DFT results

Within RPBE on r2SCAN+rVV10 geometries, a shorted capacitor of polar (Pca21) Hf0.5Zr0.5O2 (001) between RuAl(110) electrodes (8 cation planes thick, ordered alloy, CsCl-type RuAl strained to fit the film, abrupt single-domain model, polarization counted from cubic fluorite, with 1/2 O added for each outermost cation at its top interface, polarized away from the top interface) (remark: the same calculation in HSE06 missed its lab check) is found to have an n-type SBH (polarization away from the interface) of 1.46 eV, an electron SBH at the interface on the head side of the polarization vector of 1.52 eV, a hole barrier Φh at the interface with negative bound polarization charge of 2.70 eV and a hole Schottky barrier height with polarization pointing toward the interface of 2.64 eV. a slab of hexagonal wurtzite Zn₀.₆₇Mg₀.₃₃O(0001) in contact on both sides with the B-terminated surface of short-circuited ZrB₂(0001) electrodes (8 cation layers, cation-ordered alloy with the minority species in zigzag chains, AlB₂-structured ZrB₂ strained into lattice match with the film, sharp-interface monodomain model) was studied in PBEsol with a finer k-mesh on r2SCAN+rVV10 geometries (remark: the same calculation in HSE06 missed its lab check; carriers spilled into the film in r2SCAN+rVV10, so barriers and fields reflect a pinned band edge, not the interface), where its n-type SBH (polarization away from the interface) equals -1.17 eV, its electron SBH at the interface on the head side of the polarization vector equals 0.78 eV, its hole barrier Φh at the interface with negative bound polarization charge equals 2.76 eV and its hole Schottky barrier height with polarization pointing toward the interface equals 0.81 eV. the W/o-Hf₀.₅Zr₀.₅O₂/W stack in short circuit ((001)-oriented Pca2_1 film, (110)-oriented metal) (8 cation planes thick, ordered alloy, bcc W strained to fit the film, abrupt single-domain model, polarization counted from cubic fluorite, with Mo in place of all the outermost cations and 1 O added for each outermost cation at its top interface, polarized toward the top interface) was studied in PBEsol with a finer k-mesh on r2SCAN+rVV10 geometries (remark: the same calculation in HSE06 missed its lab check), where its n-type SBH (polarization away from the interface) equals 1.33 eV, its electron SBH at the interface on the head side of the polarization vector equals 1.89 eV, its hole barrier Φh at the interface with negative bound polarization charge equals 2.73 eV and its hole Schottky barrier height with polarization pointing toward the interface equals 2.17 eV. Within r2SCAN+rVV10, a polar orthorhombic Hf₀.₅Zr₀.₅O₂(111) thin film (space group Pca2_1) with rhodium (111) top and bottom electrodes shorted together (6 cation planes thick, ordered alloy, fcc Rh strained to fit the film, abrupt single-domain model, polarization counted from cubic fluorite, with 1/2 N added for each outermost cation at its top interface, polarized toward the top interface) (remark: the same calculation in HSE06 missed its lab check) is found to have an n-type SBH (polarization away from the interface) of 2.12 eV, an electron SBH at the interface on the head side of the polarization vector of 2.35 eV, a hole barrier Φh at the interface with negative bound polarization charge of 2.49 eV and a hole Schottky barrier height with polarization pointing toward the interface of 2.25 eV. Within PBEsol on r2SCAN+rVV10 geometries, a polar orthorhombic Hf₀.₅Zr₀.₅O₂(111) thin film (space group Pca2_1) with platinum (111) top and bottom electrodes shorted together (6 cation planes thick, ordered alloy, fcc Pt strained to fit the film, abrupt single-domain model, polarization counted from cubic fluorite, with 1/2 H added for each outermost cation at its top interface, polarized away from the top interface) (remark: the same calculation in HSE06 missed its lab check) is found to have an n-type SBH (polarization away from the interface) of 1.81 eV, an electron SBH at the interface on the head side of the polarization vector of 2.04 eV, a hole barrier Φh at the interface with negative bound polarization charge of 2.20 eV and a hole Schottky barrier height with polarization pointing toward the interface of 1.97 eV. Within PBEsol with a finer k-mesh on r2SCAN+rVV10 geometries, a w-AlN(0001) capacitor (Pt(111) electrodes, shorted, V = 0) (8 cation planes thick, fcc Pt strained to fit the film, abrupt single-domain model, with 1/3 N removed and 1/3 O added for each outermost cation at its top interface, polarized away from the top interface) (remark: the same calculation in HSE06 missed its lab check; an electrode reconstructed) is found to have an n-type SBH (polarization away from the interface) of 2.88 eV, an electron SBH at the interface on the head side of the polarization vector of 3.02 eV, a hole barrier Φh at the interface with negative bound polarization charge of 1.34 eV and a hole Schottky barrier height with polarization pointing toward the interface of 1.21 eV. a shorted capacitor of polar (Pca21) Hf0.5Zr0.5O2 (111) between Ir(111) electrodes (6 cation planes thick, ordered alloy, fcc Ir strained to fit the film, abrupt single-domain model, polarization counted from cubic fluorite, with 1 O removed for each outermost cation at its top interface, polarized toward the top interface) was studied in RPBE on r2SCAN+rVV10 geometries (remark: the same calculation in HSE06 missed its lab check), where its n-type SBH (polarization away from the interface) equals 1.77 eV, its electron SBH at the interface on the head side of the polarization vector equals 1.21 eV, its hole barrier Φh at the interface with negative bound polarization charge equals 2.33 eV and its hole Schottky barrier height with polarization pointing toward the interface equals 2.89 eV. Within LDA on r2SCAN+rVV10 geometries, the Ru/o-ZrO₂/Ru stack in short circuit ((111)-oriented Pca2_1 film, (0001)-oriented metal) (6 cation planes thick, hcp Ru strained to fit the film, abrupt single-domain model, polarization counted from cubic fluorite, with 1/2 O added and 1/2 H added for each outermost cation at its top interface, polarized away from the top interface) (remark: the same calculation in HSE06 missed its lab check) is found to have an n-type SBH (polarization away from the interface) of 1.63 eV, an electron SBH at the interface on the head side of the polarization vector of 1.58 eV, a hole barrier Φh at the interface with negative bound polarization charge of 2.15 eV and a hole Schottky barrier height with polarization pointing toward the interface of 2.20 eV. Within HSE06 band edges on the r2SCAN+rVV10 line-up, the short-circuited RuO₂(100)/Pca2_1-Hf₀.₅Zr₀.₅O₂(001)/RuO₂(100) heterostructure with each electrode terminated by its O plane (8 cation planes thick, ordered alloy, rutile RuO2 strained to fit the film, abrupt single-domain model, polarization counted from cubic fluorite, with 1/2 N added for each outermost cation at its top interface, polarized toward the top interface) (remark: this method missed its lab check; sensitive to spin) is found to have an n-type SBH (polarization away from the interface) of 4.13 eV, an electron SBH at the interface on the head side of the polarization vector of 3.78 eV, a hole barrier Φh at the interface with negative bound polarization charge of 1.69 eV and a hole Schottky barrier height with polarization pointing toward the interface of 2.05 eV. a PbTiO₃(001) thin-film capacitor (polar tetragonal P4mm phase) with Co-terminated CoAl(001) electrodes at zero bias (short circuit) (N = 16 cation planes, terminations TiO₂ (bottom) and PbO (top), CoAl electrodes, CsCl structure, in-plane lattice set by the film, sharp interfaces, single domain, P toward the top interface) was studied in LDA on r2SCAN+rVV10 geometries (remark: the same calculation in HSE06 missed its lab check; carriers spilled into the film in r2SCAN+rVV10, so barriers and fields reflect a pinned band edge, not the interface), where its n-type SBH (polarization away from the interface) equals 0.63 eV, its electron SBH at the interface on the head side of the polarization vector equals -0.21 eV, its hole barrier Φh at the interface with negative bound polarization charge equals 0.96 eV and its hole Schottky barrier height with polarization pointing toward the interface equals 1.80 eV. Within LDA on r2SCAN+rVV10 geometries, a metal-ferroelectric-metal stack of (001)-oriented P4mm PbTiO₃ and Ir(001) electrodes at zero bias (16 cation planes thick, ending in TiO₂ below and PbO above, fcc Ir strained to fit the film, abrupt single-domain model, polarized away from the top interface) (remark: the same calculation in HSE06 missed its lab check; carriers spilled into the film in r2SCAN+rVV10, so barriers and fields reflect a pinned band edge, not the interface) is found to have an n-type SBH (polarization away from the interface) of 0.54 eV, an electron SBH at the interface on the head side of the polarization vector of -0.47 eV, a hole barrier Φh at the interface with negative bound polarization charge of 1.03 eV and a hole Schottky barrier height with polarization pointing toward the interface of 2.04 eV. a shorted capacitor of wurtzite Zn0.67Mg0.33O (0001) between V-ended VN(111) electrodes (8 cation planes thick, ordered alloy with zigzag chains of the rarer cation, rock-salt VN strained to fit the film, single domain) was studied in spin-polarized r2SCAN+rVV10 on geometries relaxed without spin (remark: the same calculation in HSE06 missed its lab check; an electrode reconstructed; an interface reacted; carriers spilled into the film in r2SCAN+rVV10, so barriers and fields reflect a pinned band edge, not the interface), where its n-type SBH (polarization away from the interface) equals -1.22 eV, its electron SBH at the interface on the head side of the polarization vector equals 0.54 eV, its hole barrier Φh at the interface with negative bound polarization charge equals 3.33 eV and its hole Schottky barrier height with polarization pointing toward the interface equals 1.57 eV. Within RPBE on r2SCAN+rVV10 geometries, a w-Al₀.₆₇Sc₀.₃₃N(0001) capacitor (Mo(110) electrodes, shorted, V = 0) (8 cation planes thick, ordered alloy with zigzag chains of the rarer cation, bcc Mo strained to fit the film, abrupt single-domain model, with 1/3 H added for each outermost cation at its top interface, polarized toward the top interface) (remark: the same calculation in HSE06 missed its lab check) is found to have an n-type SBH (polarization away from the interface) of 0.95 eV, an electron SBH at the interface on the head side of the polarization vector of 1.25 eV, a hole barrier Φh at the interface with negative bound polarization charge of 2.07 eV and a hole Schottky barrier height with polarization pointing toward the interface of 1.77 eV. a shorted capacitor of tetragonal (P4mm) PbTiO3 (001) on SrO-ended SrRuO3(001) and under Ir(001) (17 cation planes thick, ending in TiO2, cubic perovskite SrRuO3 and fcc Ir strained to fit the film, abrupt single-domain model, polarized away from the top interface, reached by spontaneous reversal from the opposite polarity) was studied in HSE06 band edges on the r2SCAN+rVV10 line-up (remark: this method missed its lab check; carriers spilled into the film in r2SCAN+rVV10, so barriers and fields reflect a pinned band edge, not the interface), where its n-type SBH (polarization away from the interface) equals 0.99 eV, its electron SBH at the interface on the head side of the polarization vector equals 0.17 eV, its hole barrier Φh at the interface with negative bound polarization charge equals 1.90 eV and its hole Schottky barrier height with polarization pointing toward the interface equals 2.72 eV. FE Hf₀.₅Zr₀.₅O₂(001) (Pca2_1) between Si-terminated CoSi₂(001) plates with no voltage across them (8 cation planes thick, ordered alloy, fluorite-type CoSi2 strained to fit the film, abrupt single-domain model, polarization counted from cubic fluorite, with 1/2 O added and 1/2 H added for each outermost cation at its top interface, polarized away from the top interface) was studied in RPBE on r2SCAN+rVV10 geometries (remark: the same calculation in HSE06 missed its lab check; the electrode is strained by up to 5.1%; an electrode reconstructed), where its n-type SBH (polarization away from the interface) equals 2.16 eV, its electron SBH at the interface on the head side of the polarization vector equals 1.44 eV, its hole barrier Φh at the interface with negative bound polarization charge equals 1.97 eV and its hole Schottky barrier height with polarization pointing toward the interface equals 2.69 eV. Within RPBE on r2SCAN+rVV10 geometries, a shorted capacitor of wurtzite Al0.67Sc0.33N (0001) on Pt(111) and under Nb-ended NbN(111) (8 cation planes thick, ordered alloy with zigzag chains of the rarer cation, fcc Pt and rock-salt NbN strained to fit the film, abrupt single-domain model, polarized toward the top interface) (remark: the same calculation in HSE06 missed its lab check; the top electrode is strained by up to 5.0%; a band edge is near the Fermi level in r2SCAN+rVV10, so carriers may spill into the film) is found to have an n-type SBH (polarization away from the interface) of 1.40 eV, an electron SBH at the interface on the head side of the polarization vector of 0.15 eV, a hole barrier Φh at the interface with negative bound polarization charge of 1.17 eV and a hole Schottky barrier height with polarization pointing toward the interface of 2.42 eV.